First-principles data

w-ZnO with a 180° domain wall on (11-20), armchair-type inversion domain boundary, (0001) biaxial strain -3% / r2SCAN+rVV10 (remark: not checked against measurements; small changes of the gap are unreliable) / calculated electronic band gap (of a single domain, on the supercell's k-mesh): 1.17 eV / calculated electronic band gap (with the walls, on the supercell's k-mesh): 1.17 eV / valence-band offset relative to a single domain: 0.05 eV / CBO relative to a single domain: 0.05 eV
hydroxylated (101) face of α-cristobalite SiO2 with 4.9 OH nm⁻² present as single silanols, loss peak (mostly the O-H stretch of OH bonded to Si) in the infrared difference spectrum (after less before, reacting groups only, field normal to the surface, 20 cm-1 line width) of the step O-H* + InMe3 → O-InMe2* + CH4, 1.6 nm² supercell / r2SCAN+rVV10 (remark: such values missed their lab check in r2SCAN+rVV10; the product may have lower forms) / harmonic frequency ω: 3773 1/cm
B-doped wurtzite AlN with B on 8.33% of cation sites, ε = +1% (biaxial), (0001) film, Al44B4N48 SQS supercell, collective wurtzite-to-wurtzite inversion via the layered-hexagonal geometry / r2SCAN / ferroelectric polarization Ps along c, half of the total reversal 2P_s: 134.1 μC cm⁻²
the aqueous equilibrium [VO2(C2H4O2)(H2O)3]⁺ ⇌ [VO(C2H3O2)(OH)2(H2O)] + H2O + H⁺, ligand, in any protonation state: acetate / ωB97M-V/SMD//B3LYP-D4 with 12 explicit outer waters (remark: this method missed its lab check; the method's mean absolute error on like measurements is 1.6 log units) / dissociation constant (pKa, 25 °C): 2.5 / ΔG°_rxn(25 °C): 14.2 kJ/mol
orthorhombic Co2Si / rev-vdW-DF2 (remark: a lower electronic state may exist; only collinear orders in a small cell were searched) / total magnetic moment per formula unit: 0.49 μB / largest atom-resolved magnetic moment: 0.33 μB
β-Ga2O3 in No. 12, Cr replacing Ga, charge +1, spin 1, on the Ga site with 6 O at a mean 2.00 Å, about Cs symmetry, nucleus: O with 2 Ga at 1.86 to 2.01 Å and 1 Cr at 1.88 Å, 1.88 Å from the atom with the most spin, mean of 2 alike / HSE06 / ¹⁷O HFC principal value Aii (lowest in magnitude): 1.28 MHz / intermediate-magnitude principal value of the ¹⁷O hyperfine tensor: -1.60 MHz / oxygen-17 hyperfine interaction tensor eigenvalue farthest from zero: 6.84 MHz / core-polarisation term of the isotropic ¹⁷O HFCC: -0.50 MHz
the gas-phase dissociation TiCl3(OiPr) → TiCl3 + OiPr / ωB97M-V//ωB97X-D3(BJ) (remark: not checked against measurements) / D_0: 3.95 eV
amorphous InGaZnO4 with 6.9 OH per nm², reaction Ru(tmm)(CO)3 → Ru(tmm)(CO)2* + CO (Ru(tmm)(CO)3 = tricarbonyl(trimethylenemethane)ruthenium), 1.16 nm² cell, gas at 10 Pa / transition-state theory on rev-vdW-DF2//r2SCAN+rVV10 (remark: this method missed its lab check on sticking probabilities; one patch of a glass that a learned potential made; the slab has a lower form; with estimated vibrations) / Arrhenius activation energy Ea with the adsorbed state as initial state, T = 250 °C: 1.61 eV / log10[k(250 °C)/s⁻¹] for the adsorbed precursor state reacting: -2.9 / log10(k_rev/s⁻¹) at 250 °C: 8.9 / log10 of the reactive sticking coefficient at 250 °C: -14.2
the aqueous cleavage of the Si-O bond of Si(CH3)(OH)2-OH (a cluster model of a low-k organosilicate) by F⁻, 3 further explicit waters, etchant at 1 mol/L, associative path / LC-ωPBE-D3(BJ)/SMD//B3LYP-D4 (remark: this method missed its lab check; the change with temperature is unreliable) / log10(k_Eyring/s⁻¹) per bond at 80 °C with 1 mol/L etchant: -2.8
surface reaction AlH3Cl* + CoCl* ⟶ AlH2Cl* + CoHCl* on the Al/Co-terminated CoAl(110) slab / rev-vdW-DF2 (remark: this method puts whole depositions too far uphill; the program warned about an electronic state) / reaction energy relative to isolated adsorbed species, without coadsorbate interactions: -0.52 eV
an O dangling bond (backed by two Hf) near the interface of amorphous HfO2 on monolayer WS2, 1.1 Å into the amorphous HfO2 from interface 2, total charge 0, reaction: O-H + H′2 → O-H′ + HH′ / HSE06+D3(BJ) (remark: one path at one site in one model; not checked against measurements) / ETS − EIS: 2.87 eV / ETS − EFS: 2.87 eV / energy of reaction (final minus initial state): 0.00 eV
gas-phase ion-pair formation e⁻ + NiCl2(cod) → NiCl(cod)⁺ + Cl⁻ + e⁻, cod: 1,5-cyclooctadiene / PBE0-D3(BJ)//ωB97X-D3(BJ) (remark: not checked against measurements; a ground state's spin is unsure) / thermodynamic threshold (T = 0 K): 6.47 eV
Si(100)-(2×1):Cl with one Cl on each dimer atom, etch step (*Ge)2SiCl2 → the surface without it + SiCl2(g) (SiCl2 leaving; once the site has reacted with 1 Cl2; Ge in place of two of the site's Si neighbours), surface unit cell of 1.18 nm² / HSE06-D3(BJ)//r2SCAN+rVV10 (remark: not checked against measurements; includes the strain of a crowded layer) / reaction energy to the adsorbed products, before desorption: 1.03 eV
the reaction SiCl2CH3* → CH3* + SiCl2* on Si-terminated ZrSi2(021) (axes c < a < b) / optB88-vdW//rev-vdW-DF2 (remark: not checked against measurements) / reaction energy relative to isolated adsorbed species, without coadsorbate interactions: -0.14 eV
CC(O)CC(C)O adsorbed on Mo(321) / rev-vdW-DF2 / Bader net charge Q_ads: -3.32 e / adsorption-induced work function change at a coverage of one adsorbate per 1.11 nm²: 0.29 eV / top harmonic vibrational frequency of the adsorbed species: 1376 1/cm
fluorite-type PtAl2 in Fm-3m, (110) top surface, current in that plane and perpendicular to [1-10], single crystal with fully diffuse surfaces / r2SCAN + a Boltzmann size-effect model (remark: not checked against measurements; its bulk resistivity comes from a calculation that missed its lab check) / 295 K resistivity of a square nanowire, 5 nm × 5 nm cross-section: 23.5 μΩ-cm / 295 K resistivity of a square nanowire, 10 nm × 10 nm cross-section: 15.4 μΩ-cm / 295 K resistivity of a square nanowire, 20 nm × 20 nm cross-section: 11.1 μΩ-cm
the aqueous cleavage of the Al-O bond of AlF2(H2O)-OAl(OH)2(H2O) (a cluster model of Al2O3) by H3PO4, 3 further explicit waters, etchant at 1 mol/L, a path on which the metal first binds the new group / ωB97M-V/C-PCM//B3LYP-D4 (remark: this method missed its lab check; includes the metal's uptake of water; the metal may hold too few waters; forms with a further bridge, which can be much lower, were left out) / free energy of the pre-reaction complex with respect to the isolated reactants at 25 °C: -8.2 kJ/mol / relative Gibbs energy of TS1 (Al-O formation, 25 °C, separated reactants taken as zero): -2.8 kJ/mol / Gibbs energy with respect to the infinitely separated reactants of the intermediate with the bond intact and a new group other than water coordinated to the metal at 25 °C: -50.4 kJ/mol / G(TS2) − G(separated reactants) for the Al–O bond-breaking step at 25 °C: -18.8 kJ/mol / Gibbs free energy change from the separated reactants to the product complex at 25 °C: -37.7 kJ/mol
pseudomorphic Pd overlayer on Cu(111) at 1 ML coverage / PBEsol (remark: the added element's arrangement is assumed) / vacuum work function: 5.27 eV
substitutional defect Pb_Sn in an unsupported 1T-SnS2 sheet one monolayer thick / r2SCAN+rVV10 + SOC (remark: such values missed their lab check) / ε(0/-) − Ev: 1.76 eV / Ec − ε(0/-): 0.19 eV / charge-state transition energy E(0/-1) on the absolute vacuum scale: -5.35 eV / ε(-/2-) − Ev: 2.41 eV / Ec − ε(-/2-): -0.45 eV / charge-state transition energy E(-1/-2) on the absolute vacuum scale: -4.70 eV
one added water molecule (whole or as two hydroxyls) in amorphous In-Ga oxide (In:Ga = 3:1), at a site beside a void where it rests at charge 0 as two hydroxyls, with O bonded to Ga at 2.17 Å, In at 2.21 Å, In at 2.29 Å, and O bonded to In at 2.16 Å, In at 2.19 Å, In at 2.35 Å, Fermi level at the conduction band minimum, against water vapour / HSE06 (relaxed in HSE06) (remark: a learned potential made the glass; not checked against measurements, and a related check on crystals missed; without dispersion; one site in one model) / energy of formation for charge state 0: -1.47 eV
pseudomorphic Al0.25Ga0.75N/GaN(0001), N atom (bonded to 1 Al at 1.86 Å and 3 Ga at 1.96 to 1.99 Å; 2.4 Å from the defect's centre; 4.1 Å into the Al0.25Ga0.75N from the interface at the N face (000-1) of GaN) at interstitial H (charge -1; 5.4 Å into the Al0.25Ga0.75N from the interface at the N face (000-1) of GaN) in a stack / PBEsol ΔSCF on HSE06 geometries (remark: atoms' shifts narrowly missed their lab check; one small model of the interface; the alloy is an ordered stand-in) / N 1s CLS vs. the same atom with the defect absent: -0.57 eV / initial-state term of ΔEB(N 1s) relative to the same atom in the defect-free model: -0.52 eV / final-state (screening) contribution to the N 1s binding energy shift relative to the same atom in the defect-free structure: -0.05 eV
indium zinc oxide (amorphous, 1 In per 5 Zn), Zn atom (with a share of the trapped electrons; neighbours O at 1.90 and 2.08 Å; nearest metal Zn at 2.73 Å; 2.59 Å from the defect) at an O vacancy holding one H (charge -1; as H on metal; the missing O was bonded to 4 Zn; nearest metals Zn at 1.8 Å, Zn at 1.9 Å, Zn at 2.4 Å, Zn at 2.6 Å and Zn at 3.2 Å) / LAK on r2SCAN geometries (remark: such values missed their lab check; a learned potential made the glass; it may ionize in a larger cell; metals trap two of the electrons, and in HSE06 such forms are almost never as stable as charge +1; the sign means little, as η is near 1) / nuclear quadrupole coupling constant C_Q of ⁶⁷Zn: 37.2 MHz / electric field gradient asymmetry parameter: 0.87
otherwise H-terminated 4H-SiC(000-1) with bilayer steps, reaction SiH2Cl* + H* → SiH2* + HCl(g) (elimination from an adsorbed fragment; the group's Cl leaves with the other site's H, and its Si atom bonds to that site) at two neighbouring atoms of a step's edge (Si-SiH2Cl and Si-H), surface cell area 2.62 nm² / r2SCAN+rVV10 / ZPE contribution to the activation energy: -0.13 eV / ΔE_ZPE of the reaction, with the products at infinite separation: -0.10 eV
rutile SnO2, Fe replacing Sn, charge +1, spin 3/2, about D2h symmetry, nucleus: Sn with 6 O at 2.05 to 2.12 Å, 3.69 Å from the atom with the most spin, mean of 4 alike / PBEsol on HSE06 geometries (remark: the ground state is unsure; the isotropic part lacks core polarization) / isotropic component of the tin-119 hyperfine tensor: 4.22 MHz / axial hyperfine parameter b(¹¹⁹Sn) in A∥ = a + 2b: -0.47 MHz
interstitial F in amorphous In-Ga oxide (In:Ga = 2:1), at a site where it rests at charge -1 as a fluoride ion, with F bonded to In at 2.13 Å, In at 2.25 Å, In at 2.45 Å, Fermi level at the conduction band minimum, against ½F2 / HSE06 (remark: a learned potential made the glass; not checked against measurements; one site in one model) / energy of formation for charge state -1: -2.87 eV
CH3F(ads) → CH3(ads) + F(ads) on RhAl(110) with mixed Al/Rh termination / harmonic transition-state theory on rev-vdW-DF2 (remark: this method missed its lab check on barriers) / lg(k_fwd/s⁻¹) at 200 °C: 5.9 / lg(k_fwd/s⁻¹) at 300 °C: 7.2 / lg(k_fwd/s⁻¹) at 400 °C: 8.2 / log10 of the reverse reaction rate per site in s⁻¹ at unit coverages and 300 °C: -2.9 / log10 of the probability of reaction per surface impingement from the gas at 300 °C: -5.4
zinc-blende GaSb in No. 216, C replacing Sb, 1E20 defects/cc, defect charge -1, free-carrier scattering off / r2SCAN + T-matrix and Boltzmann transport (remark: this method missed its lab check on dopants that give free carriers) / lattice thermal conductivity at 300 K with defect scattering from the mass difference only: 26.5 W/m-K
tetragonal VAl3 (103) surface in No. 139, outer planes as cut: V/Al/Al/Al at depths of 0.0/0.6/1.1/1.7 Å, axes: 3.8 × 3.8 × 8.3 Å / optB88-vdW//rev-vdW-DF2 (remark: not checked against measurements) / vacuum work function: 3.92 eV
Si-terminated fluorite NiSi2(111) / 4 atomic planes of bcc Ta(110) / Si-terminated fluorite NiSi2(111) junction, written from the bottom layer up, lattice-matched with 5:8:5 surface cells, strains up to 1.2%, close-packed rows misoriented by 25° at the lower interface and 25° at the upper, upper lead in the same crystal orientation as the lower / r2SCAN (remark: this method missed its lab check; an idealized interface) / work of adhesion Wad between the Ta layer and the top NiSi2 layer: 3.33 J/m²
adlayer of CoCp on Co/Si-terminated CoSi(100), 1.56 nm² surface supercell / RPBE//rev-vdW-DF2 (remark: not checked against measurements; a forced packing, past saturation) / average formation energy per adsorbate at a coverage of 5.1 nm⁻², relative to bulk Co and gas-phase CH4 and H2: 7.73 eV
rutile TiO2 with 2 Ga for Ti and 1 O vacancy in 8 formula units, lowest arrangement found, (110) film clamped to the lattice of IrO2, space group P1, the ideal rutile cell's axes a ≤ b, single domain at 0 K and fixed strain / PBEsol (remark: the same calculation in r2SCAN+rVV10 missed its lab check; for one orientation of the dopants; the cell is polar, so this may be a frozen ferroelectric's response; undoped rutile TiO2 comes out much too soft) / smallest principal value of the zero-frequency dielectric tensor: 43.3 / middle eigenvalue of the static dielectric tensor: 75.8 / largest principal zero-frequency dielectric constant: 118
cubic C in No. 227, As-vacancy complex, charge 0, spin 1/2, about C2h symmetry, nucleus: C with 3 C at 1.51 to 1.55 Å and 1 As at 1.99 Å, 2.74 Å from the atom with the most spin, mean of 2 alike / HSE06 / ¹³C isotropic hyperfine parameter a_iso: -17.1 MHz / b(¹³C) (where A∥ = a + 2b): -2.17 MHz / spin density integrated over the atom's Voronoi cell: -0.019 electrons / spin-up minus spin-down s occupation in the atom's PAW sphere: -0.003 electrons / Np↑ − Np↓ in the atom's PAW sphere: -0.011 electrons